Calculated properties

Crystal  Space group  System  Method  Remark  Result
H-covered In0.5Ga0.5P(001)-2×2  -  reaction SiH4(g) + H* → SiH3* + H2(g) (exchange with a surface group; the molecule's H atom bonds to the surface group's H atom, and the rest of the molecule stays on the surface) at a surface P atom, one H on each dimer, 1.28 nm² cell  transition-state theory on ωB97M-V//r2SCAN+rVV10  not checked against measurements; one random arrangement of the alloy  log10 of the gas-surface reaction rate in s⁻¹ per free site at a reactant gas pressure of 1 Torr and 400 °C -7.1; log10 of the gas-surface reaction rate in s⁻¹ per free site at a reactant gas pressure of 1 Torr and 550 °C -5.1; log10 of the gas-surface reaction rate in s⁻¹ per free site at a reactant gas pressure of 1 Torr and 700 °C -3.7; log10 k_ads→TS (k in s⁻¹) at 400 °C -0.7; log10 k_ads→TS (k in s⁻¹) at 550 °C 1.6; log10 k_ads→TS (k in s⁻¹) at 700 °C 3.2
amorphous InGaZnO4 with 6.9 OH/nm²  -  band of the rock of CH3 bonded to C (mixed with the twist of CH2 bonded to C and Zn; the lower in wavenumber of 2 such; 2 modes per cell) at the reacting site before the step O-H* + O-ZnEt* → (O)2Zn* + C2H6 (earlier: ZnEt2 binds at O-H and loses Et as C2H6), A_cell = 1.2 nm²  DFT-PBEsol  not checked against measurements; one small patch, and a learned potential made the glass  surface-normal component of the infrared intensity per cell 1.2 km/mol
amorphous HfO2 with 6.7 OH groups/nm²  -  C atom (in a molecule with no bond to the surface; bonded to 3 H and S) of intact adsorbed MeSO3H, adsorbate coverage of 0.84 per nm²  PBEsol ΔSCF on r2SCAN+rVV10 geometries  its lab check passed, but had no case like this; one small patch, and a learned potential made the glass; at best metastable, as a reacted form is lower  EB(C 1s) (adsorbate-free surface E_vac = 0, calibrated to one experimental line) 290.21 eV
BH2OC(CH3)(CHC(CH3)(O))(ads) → BHOC(CH3)(CHC(CH3)(O))(ads) + H(ads) on Ir(100)  -  -  harmonic transition-state theory on optB88-vdW//rev-vdW-DF2  the same calculation in rev-vdW-DF2 missed its lab check on barriers; no saddle was found on the path  log10(k_rev/s⁻¹) at 300 °C, per site at unit coverages 7.7; common logarithm of the reaction probability per molecule striking the surface from the gas at 300 °C 0.0
clean Mo(110)  -  band of the N-C stretch of CH3 bonded to N (mixed with the N-C stretch of CH2 bonded to two Mo and N; one mode per cell) at the reacting site after the step NMe2* → MeN=CH2* + H* (earlier: NMe2 is adsorbed alone), A_cell = 1.1 nm²  DFT-PBEsol  not checked against measurements; the product may have lower forms  surface-normal component of the infrared intensity per cell 6.6 km/mol
cyclo[CH(SiI3)CHCHCHCH]* -> (C5H5)* + SiI3* on Si-terminated ZrSi2(021), cell axes c < a < b  -  -  harmonic transition-state theory on RPBE//rev-vdW-DF2  -  log10 kf(200 °C) in s⁻¹ 1.7; log10 kf(300 °C) in s⁻¹ 3.9; log10 kf(400 °C) in s⁻¹ 5.5; log10(k_rev/s⁻¹) at 300 °C, per site at unit coverages -0.8; common logarithm of the reaction probability per molecule striking the surface from the gas at 300 °C -16.6
ferroelectric Pca2_1 Hf0.5Zr0.5O2(001) film sandwiched between Ti-terminated TiN(111) electrodes under short-circuit conditions  -  8 cation planes thick, ordered alloy, rock-salt TiN strained to fit the film, abrupt single-domain model, polarization counted from cubic fluorite, with 1/2 N added for each outermost cation at its top interface, at the top electrode  r2SCAN+rVV10  this method missed its lab check; a band edge is near the Fermi level in r2SCAN+rVV10, so carriers may spill into the film; electrons in the film probably pin an interface's barrier; includes any change in the interface's bonding  n-type SBH difference between polarization states (away from minus toward the electrode) 0.94 eV
amorphous In-Ga-O with In:Ga = 2:1  -  O atom (neighbours Ga at 1.90 Å (which has 5 O), Ga at 1.99 Å (4 O), In at 2.13 Å (6 O), In at 2.43 Å (6 O); 2.79 Å from the defect) at an O vacancy (charge +2; the missing O was bonded to 1 In and 2 Ga; nearest metals Ga at 2.3 Å, Ga at 2.4 Å, In at 2.4 Å, Ga at 3.1 Å and Ga at 3.1 Å), convolved with a 1 eV broadening function, energies calibrated on the observed peak of ZnO  r2SCAN with half a core hole  such values missed their lab check; a learned potential made the glass; the structure isn't a minimum in HSE06; includes a lasting rearrangement of the glass  oxygen K-edge photoabsorption onset (defined by σ reaching 0.25 Mb) 531.33 eV; O K-edge absorption centroid position in the 528–548 eV window 539.00 eV; 1st peak energy in O K-XANES (of 4 peaks) 532.7 eV; E_peak (O K-edge XAS, 2nd of 4 peaks) 534.4 eV; energy of the 3rd of 4 peaks in the O K-edge XAS spectrum 540.8 eV; X-ray absorption peak energy Ep (O K edge, 4th of 4 peaks) 544.7 eV
Wulff shape of antipolar orthorhombic (Pbca) Hf0.5Zr0.5O2  -  long axis a, with water at a chemical potential of -1.0 eV from a free molecule's energy at 0 K, built from the faces (001), (010), (011), (100), (201), (210), (211)  r2SCAN+rVV10  not checked against measurements  (210) facet area fraction 29 %
H2O on clean β-Si3N4(0001)  -  coverage 0.67 per nm², reacted: split into OH (on Si) and H (on N), 1 O-H bond opened  r2SCAN+rVV10  the surface is metastable, as it has a lower form  nonlocal dispersion contribution to the adsorption energy -0.11 eV
gaseous Mo(N(CH3)2)3(HCOO)  -  -  ωB97X-D3(BJ)  -  magnitude of the dipole moment 1.60 D
hydroxylated monoclinic ZrO2(-111), with 4.5 bridging OH per nm²  -  O atom (bonded to H and O; donating an H bond to O) of intact adsorbed H2O2, coverage 0.75 per nm²  HSE06 ΔSCF on r2SCAN+rVV10 geometries  not checked against measurements; at best metastable, as a reacted form is lower; a bond of the surface opens; less sure, as electrons probably drifted into a level that the hole pulls down  chemical shift ΔEb of the O 1s photoelectron line, referred to O attached to H and a second O in gas-phase H2O2 -2.93 eV
AlH(N(CH3)3)* → AlH* + N(CH3)3* on the Al-terminated NiAl(100) surface  -  -  rev-vdW-DF2  this method missed its lab check; only an estimate, as no saddle converged  activation energy from the adsorbed reactant 0.88 eV
ZnS (zinc sulfide)  No. 186  WZ, [0001] tension, other σij = 0  HSE06 on r2SCAN geometries  the same calculation in r2SCAN missed its lab check  ideal tensile strength estimated at the r2SCAN peak strain 11.9 GPa
HI on the Al/Sc-terminated (111) surface of Al3Sc at an initial I coverage of 6.0 atoms nm⁻²  -  lateral cell area: 1.16 nm²  rev-vdW-DF2  this method missed its lab check on clean surfaces  Ead (negative = bound) -0.25 eV
chlorine-doped GeO2 in the rutile (P42/mnm) structure (Cl on 1.04% of O sites, 7.5×10²⁰ Cl atoms per cm³)  -  periodically repeated neutral dopants, lattice constants fixed at the undoped r2SCAN values, no SOC  TASK on r2SCAN geometries  not checked against measurements  Fermi level position above the CBM (pristine host, same electron density, compensating jellium) 0.836 eV
gaseous FeCl(CO)3  -  name: tricarbonylchloroiron  binary-encounter-Bethe (BEB) theory on Hartree-Fock orbitals with an ωB97M-V threshold  not checked against measurements; a ground state's spin is unsure  total cross section for ionization by electron impact at 10 eV 0.0850 Å²
clean Ag(111) surface after uptake of 4.6 O atoms/nm²  -  A = 0.86 nm² per surface cell  RPBE//r2SCAN+rVV10  a rebuilt layer, which a real surface needn't reach; r2SCAN+rVV10 missed its lab check on level shifts  vacuum level relative to the Fermi level 5.35 eV; work function shift with respect to the unmodified surface 1.09 eV
WO3 in non-crystalline form  -  reaction W-O + H2O → W-OH + H-O of one molecule with one W-O bond, W–O site (1.84 Å, chosen for a low product energy), product: attacked W bonded to 4 O, leaving O to 2 W, angle 122° relative to the bond  r2SCAN+rVV10  a learned potential made the glass; its cells are open ones, with large voids  q_Bader(attacked W) 2.93 e; net Bader charge on the departing O -1.16 e; Bader charge of the oxygen from the molecule -1.08 e; QTAIM charge of the transferred H atom 0.70 e
CuCl(110)  -  ligand transfer Cl* + Hhfac → hfac* + HCl, which hands hfac to a top Cu atom (originally bonded to 3 Cl), 1.60 nm² cell  r2SCAN+rVV10  the product has a lower form; the whole slab distorted, so it may not be the real surface  ZPVE correction to ΔE_rxn (separated products relative to separated reactants) -0.16 eV
reaction SiH3N(CH3)2* → N(CH3)2* + SiH3* on Si-terminated IrSi(011) (axes b < a < c) precovered with 3.8 N(CH3)2 per nm²  -  lateral cell area: 1.57 nm²  r2SCAN+rVV10//rev-vdW-DF2  the same calculation in rev-vdW-DF2 missed its lab check on clean surfaces' barriers; the layer rearranges into a higher form than its reference, and a lower one may exist; any barrier to entering the layer is left out; only an estimate, as no saddle converged  transition-state level on the energy profile, with the gas-phase reactant as zero -0.69 eV
Ni at the Σ9 (114)[1-10] symmetric tilt grain boundary in fcc Cu  -  substituting for Cu, 3.69 solute atoms per nm²  DFT-r2SCAN  a lower structure may exist; the solute's site lies off the boundary plane  closest Ni-Cu approach 2.42 Å; closest Ni-Ni approach 2.53 Å; Bader-analysis charge state of the nickel solute (negative = electrons gained) -0.09 e; dilation normal to the GB plane relative to the clean GB -0.03 Å
S on Te's site in free-standing monolayer 2H-WTe2  -  -  DFT-HSE06  such sites, shapes and spins missed their lab check  total magnetic moment (spin only) in charge state 0 0.0 μ_B; nearest-neighbor S–W distance in charge state 0 2.40 Å; Bader partial charge on the S atom, cell charge 0 -0.87 e
amorphous In-Ga-Zn oxide (In:Ga:Zn = 1:3:6)  -  Zn atom (bonded to 4 O; to 5 O without the defect; 3.28 Å from the defect) at interstitial H (charge -1; as H on metal; nearest metals Zn at 1.6 Å, Zn at 1.7 Å, Zn at 2.8 Å, Zn at 2.8 Å and Ga at 2.9 Å)  LAK on r2SCAN geometries  such values missed their lab check; a learned potential made the glass; usually not the lowest form at this charge; includes a lasting rearrangement of the glass  zinc-67 quadrupolar coupling C_Q -20.6 MHz
corundum (alumina)  -  lanthanum–vacancy complex (La_Al–V_O), total spin moment of 0 μB in the 0 charge state and 1 μB in the -1 charge state  DFT-HSE06  -  acceptor level (0/−) above Ev 6.97 eV; acceptor level (0/−) below Ec 1.14 eV
wet-etch step in which H3PO4 in water breaks the Y-O bond of the Y2O3 cluster model YCl2(H2O)-OY(OH)2(H2O)  -  3 addl. explicit H2O, 1 M etchant, alt. path (not lowest found), ligand association at the metal first  LC-ωPBE-D3(BJ)/SMD//B3LYP-D4  this method missed its lab check; the metal has fewer neighbors than in many solids, so may react far more easily than its film; the metal may hold too few waters; ωB97M-V's barriers on metals are below measured ones; forms with a further bridge, which can be much lower, were left out  overall free-energy barrier ΔG‡ (25 °C, largest climb from the reactants or any earlier minimum) 48.2 kJ/mol
amorphous indium gallium zinc oxide with an atomic ratio of In:Ga:Zn = 3:1:2  -  nearest metal to an H on metal at an O vacancy holding two H (charge +2)  HSE06 ΔSCF on r2SCAN geometries  not checked against measurements; a learned potential made the glass; some sites include a lasting rearrangement of the glass  In 3d binding energy shift scatter (1σ, 4 sites where the selected atom is In) 0.30 eV
β-ZrF4(100) with one additional formula unit of ZrF4  -  reaction Zr* + 4 F* + 4 NH3(g) → Zr(NH2)4(g) + 4 HF(g) at the added Zr atom (originally bonded to 6 F), A = 1.54 nm² per surface cell  HSE06-D3(BJ)//r2SCAN+rVV10  r2SCAN+rVV10 missed its lab check on which materials etch  net reaction energy per atom removed 6.61 eV
surface reaction Al(CH3)3(ads) + RuCl2(CO)3(ads) → Al(CH3)3Cl(ads) + RuCl(CO)3(ads) on Al/Ru-terminated RuAl(110)  -  -  harmonic transition-state theory on r2SCAN+rVV10//rev-vdW-DF2  the same calculation in rev-vdW-DF2 missed its lab check on barriers; the energy of spin polarization is rev-vdW-DF2's; only an estimate, as no saddle converged; the slab's lower magnetic state isn't used  log10(kf/s⁻¹) at 200 °C, per site at unit coverages -35.6; log10(kf/s⁻¹) at 300 °C, per site at unit coverages -27.0; log10(kf/s⁻¹) at 400 °C, per site at unit coverages -20.9; log10(k_rev/s⁻¹) at 300 °C, per site at unit coverages -26.3
clean diamond(100)-(2×1) surface with symmetric dimers  -  surface C atom (bonded to 3 C, and to O of the adsorbate; 0.1 Å above the adsorbate-free surface's top heavy atom) beside intact adsorbed acetic acid, adsorbate coverage of 0.99 per nm²  PBEsol ΔSCF on r2SCAN+rVV10 geometries  a lower magnetic state wasn't used; at best metastable, as a reacted form is lower  EB(C 1s) (adsorbate-free surface E_vac = 0, calibrated to one experimental line) 291.64 eV; carbon 1s core-electron binding energy shift (ΔCEBE) from the same level in the substrate 0.58 eV
wurtzite aluminum nitride  No. 186  beryllium–hafnium complex (Be_Al–Hf_Al), charge -1, spin 1/2, about C1 symmetry, nucleus: Al with 4 N at 1.87 to 1.90 Å, 5.41 Å from the atom with the most spin  DFT-HSE06  -  aluminum-27 nuclear quadrupole coupling eQV_zz/h 2.13 MHz; quadrupole asymmetry parameter 0.67; N↑ − N↓ in the atom's Voronoi cell 0.006 electrons; s-orbital spin population in the atom's PAW sphere 0.002 electrons; local p-channel spin population (PAW-sphere projection) 0.002 electrons; d contribution to the site's PAW-sphere spin magnetisation 0.001 electrons
protonolysis reaction TaBr5(g) + CH3SH(g) → Ta(CH3S)Br4(g) + HBr(g)  -  -  ωB97X-D3(BJ)  -  ΔS‡(298 K, 1 bar) relative to separated reactants on the singlet surface -167.2 J/(mol K); zero-point energy correction to the activation enthalpy from separated reactants (singlet pathway) -3.0 kJ/mol